Simulation summary

At the PET-MAD-S 1.6+D3(BJ) (machine-learned potential) level, ScSbSe2Te (P2/m, No. 10) shows a shear modulus (Hill average) of 20.62 GPa, a Young's modulus (Hill average) of 51.03 GPa and a Poisson's ratio (Hill average) of 0.237.